First-principles data

At the PBEsol ΔSCF on HSE06 geometries level, a Si atom (bonded to 1 H at 1.48 Å, 1 O at 1.62 Å and 2 Si at 2.30 to 2.31 Å; bonded to the added H; 2.3 Å into the Si from the interface) at a regular Si-Si bond with added H (charge 0; spin moment 1 μB; 1.8 Å into the Si from the interface) in a stack of Si(001)–SiO2 interface model 2 (remark: atoms' shifts narrowly missed their lab check; one small model of the interface; the mean of any spin-split line; atoms move off their sites; the passivant doesn't stay bonded at the defect; the named bond stays whole, and another breaks; the frozen core made Si's shifts 12% too large in test molecules) shows a ΔEB(Si 2p) relative to the same atom in the defect-free system of -0.39 eV.